Within TASK on r2SCAN+rVV10 geometries, a short-circuited TiN(111)/Hf0.5Zr0.5O2(001)/TiN(111) capacitor with a polar Pca2_1 film and Ti-terminated electrodes (8 cation planes thick, ordered alloy, rock-salt TiN strained to fit the film, abrupt single-domain model, polarization counted from cubic fluorite, with Pt in place of the metal of the electrode's first plane at its top interface) (remark: not checked against measurements; an electrode reconstructed) is found to have a Δ[(φ_n,top + φ_n,bottom)/2] between polarization states (up − down) of 0.47 eV.
Within PBEsol on r2SCAN+rVV10 geometries, a short-circuited Mo(110)/Hf0.5Zr0.5O2(001)/Mo(110) capacitor with a polar Pca2_1 film (8 cation planes thick, ordered alloy, bcc Mo strained to fit the film, single domain, polarization counted from cubic fluorite, with Sn in place of all the outermost cations at its top interface) (remark: not checked against measurements; an interface reacted) is found to have a Δ[(φ_n,top + φ_n,bottom)/2] between polarization states (up − down) of -0.24 eV and an E_up − E_down per unit area of -0.75 J m-2.